Simulation summary

When VHg₃S₂F₆ (C2/m, No. 12) is calculated with r²SCAN+U+rVV10, the hole mass (along b) is 2.2 m_e and the hole mass (at 22° from [101]) is 7.3 m_e.
We ran r²SCAN+U shifted to the HSE06 gap on CrGdSO₆ (P3̄1c, No. 163) and found that its refractive index at long wavelengths is 1.97, its electronic permittivity is 3.88, its refractive index at 589 nm is 2.00, its birefringence at long wavelengths is 0.076, its birefringence at 589 nm is 0.084 and its Abbe number is 41.
When C10H10N2S6 (P-1) is calculated with r²SCAN+rVV10, the volume is 12.1 Å³ per atom.
When MnPdTe4 (C2/m) is calculated with r²SCAN+rVV10, the elastic constant (C46) is -10.1 GPa.
We ran r2SCAN meta-GGA on Pd2TiIn (P4/mmm) and found that its quadrupole coupling size (Ti) is 9.09 MHz, its highest NQR line (Ti) is 1.95 MHz, its field gradient Vzz (In) is -14.2 ×10²¹ V/m², its field gradient's asymmetry (In) is 0.00, its quadrupole coupling size (In) is 264 MHz and its highest NQR line (In) is 44.0 MHz.
When AlZn₂Te₄ (P4̄2m, No. 111) is calculated with r²SCAN+rVV10, the resistivity times mean free path along worst axis is 29.1 ×10⁻¹⁶ Ω m².
When Ga₆MgCa₅ (Immm, No. 71) is calculated with r2SCAN meta-GGA, the interband ε2 (3 eV) is 8.5 and the interband ε2 (5 eV) is 5.6.
When La2Zn3GaGe4 (P-4m2) is calculated with r2SCAN meta-GGA, the electrons per atom (filled shells, La 5d) is 2.1, the band centre from the Fermi level (filled shells, La 5d) is -3.38 eV, the electrons per atom (filled shells, La 4f) is 0.2, the band centre from the Fermi level (filled shells, La 4f) is -1.66 eV, the electrons per atom (filled shells, Zn 3d) is 9.9 and the band centre from the Fermi level (filled shells, Zn 3d) is -8.14 eV.
We ran r2SCAN meta-GGA on Zn₃Ru₄ (I4/mmm, No. 139) and found that its mean Bader basin volume (Ru) is 14.7 Å³ and its mean Bader basin volume (Zn) is 12.1 Å³.
When GaIr₅Mg₂B₂ (P4/mbm, No. 127) is calculated with r2SCAN meta-GGA, the absorption of a small sphere in water (400 to 700 nm) is 15 μm²/μm³ and the absorption of a small sphere in water (700 to 1350 nm) is 8.6 μm²/μm³.
We ran HSE06 hybrid DFT on Al₂EuSi₂O₈ (P3̄c1, No. 165) and found that its theoretical least direct gap is 2.99 eV.
We ran r2SCAN meta-GGA on IrY₆Ge₂ (P6̄2m, No. 189) and found that its formation energy is -0.75 eV per atom.
When Pd₇Co (I4/mmm, No. 139) is calculated with r2SCAN meta-GGA, the magnetisation is 0.44 T and the spin polarisation at Fermi level is -51 %.
We ran r2SCAN meta-GGA on Au₄AgLa₂Ge₃ (P4̄m2, No. 115) and found that its resistivity times mean free path along worst axis is 24.5 ×10⁻¹⁶ Ω m².
We ran r2SCAN meta-GGA on Y3AgIn3Ge2 (P-62m) and found that its mean Bader charge (Y) is 1.59 e, its mean Bader charge (Ag) is -0.89 e, its mean Bader charge (In) is -0.28 e and its mean Bader charge (Ge) is -1.53 e.
We ran r²SCAN+rVV10 shifted to the HSE06 gap on ZnTl₂SiTe₄ (I4̄2m, No. 121) and found that its theoretical onset above band gap is 0.62 eV, its onset of direct absorption at 10 per μm is 1.94 eV, its direct absorption at 589 nm is 17 per μm and its efficiency of an ideal solar cell 0.5 μm thick by direct absorption is 17.0 %.
When Sn₂PuInBr₈ (P2/m, No. 10) is calculated with r²SCAN+rVV10, the theoretical band gap is 0.80 eV.
When Tl₃SeAt (R3̄m, No. 166) is calculated with r²SCAN+rVV10, the nearest neighbours (Tl–Se) is 2.92 Å and the nearest neighbours (Tl–At) is 3.73 Å.
When IrRhLaAs₂ (P4/nmm, No. 129) is calculated with r2SCAN meta-GGA, the bulk modulus is 152 GPa.
We ran r2SCAN meta-GGA on AuOCl (R3̄, No. 148) and found that its distance to the next valence band is 0.00 eV.
We ran r2SCAN meta-GGA on ZrTiZn2 (P4/mmm) and found that its plasma frequency is 1.77 eV, its rms Fermi velocity is 3.45 ×10⁵ m/s, its resistivity times mean free path is 55.7 ×10⁻¹⁶ Ω m², its lowest plasma frequency is 1.63 eV, its highest plasma frequency is 1.84 eV and its resistivity times mean free path along best axis is 52.5 ×10⁻¹⁶ Ω m².
We ran r2SCAN meta-GGA on Ir₂V₃Ti₃ (R32, No. 155) and found that its volume is 14.5 Å³ per atom.
When AlZn₂AuLa (Imm2, No. 44) is calculated with r2SCAN meta-GGA, the formation energy is -0.58 eV per atom.
We ran HSE06 hybrid DFT on CuMg30AlO32 (P4/mmm) and found that its theoretical band gap with spin-orbit coupling is 3.53 eV.
We ran r2SCAN meta-GGA on YMoGe (Pnma) and found that its electrons per atom (filled shells, Y 4d) is 2.1, its band centre from the Fermi level (filled shells, Y 4d) is -1.93 eV, its electrons per atom (filled shells, Mo 4d) is 5.2, its band centre from the Fermi level (filled shells, Mo 4d) is -1.99 eV, its electrons per atom (filled shells, Ge 4s) is 1.3 and its band centre from the Fermi level (filled shells, Ge 4s) is -8.79 eV.
We ran r²SCAN shifted to the HSE06 gap with spin–orbit coupling on BiCa₃Br₃ (Pm3̄m, No. 221) and found that its direct absorption at 589 nm is 3.9 per μm and its efficiency of an ideal solar cell 0.5 μm thick by direct absorption is 23.9 %.
When UIn₂Cl₆ (P2₁/c, No. 14) is calculated with r²SCAN+U, the energy above hull is 51 meV/atom and the density is 3.72 g/cm³.
When Al₂CuSe₃S (P1, No. 1) is calculated with r2SCAN meta-GGA, the elastic constant (C11) is 51.5 GPa, the elastic constant (C12) is 27.1 GPa, the elastic constant (C13) is 37.7 GPa, the elastic constant (C22) is 56.4 GPa, the elastic constant (C23) is 37.6 GPa and the elastic constant (C33) is 58.5 GPa.
When the 237Np Mössbauer parameters of NpPtMgO₆ (P3̄1c, No. 163) is calculated with r2SCAN meta-GGA, the isomer shift against NpAl2 (Np) is -59 mm/s.
We ran r2SCAN meta-GGA on CoMg₂LaCa (P4/mmm, No. 123) and found that its mean Bader charge (Ca) is 1.12 e, its mean Bader charge (La) is 0.75 e, its mean Bader charge (Mg) is 0.69 e and its mean Bader charge (Co) is -3.25 e.
We ran r²SCAN+rVV10 on ScYLa₂Se₆ (P2₁/c, No. 14) and found that its shear modulus is 29.4 GPa, its Young's modulus is 76.5 GPa, its Poisson ratio is 0.30, its density is 5.48 g/cm³, its hydrostatic bulk modulus is 62.0 GPa and its universal anisotropy index is 0.51.
When InHgRbBr₄ (C2/m, No. 12) is calculated with r²SCAN+rVV10, the nearest neighbours (In–Br) is 2.51 Å, the nearest neighbours (Hg–Hg) is 3.32 Å and the nearest neighbours (Rb–Br) is 3.49 Å.